1. the gas-phase dissociation Si(OtBu)⁻ → Si + OtBu⁻: ωB97M-V//ωB97X-D3(BJ) (remark: not checked against measurements) 0 K dissociation energy 3.16 eV